{"formula": "L12 Pt3Ag", "case": "Ca at the Ag position, site fraction 1/8", "xc": "PET-OMAD-S (machine-learned potential)", "substitution energy [eV]": -2.27}
{"formula": "Ba2Au", "sg": "I4/mmm", "case": "La at the Ba position, site fraction 1/18", "xc": "MACE-MPA-0 (machine-learned potential)", "substitution energy [eV]": 0.27}
{"formula": "Ni2In3", "sg": "P-3m1", "case": "Cr at the In position (11-fold site), site fraction 1/18", "xc": "DFT-HSE06", "substitution energy [eV]": 0.88}
{"formula": "M'-YTaO4", "sg": "P2/c", "case": "Cd substituting for Y, 1 in 4", "xc": "DFT-PBEsol", "substitution energy [eV]": 8.99}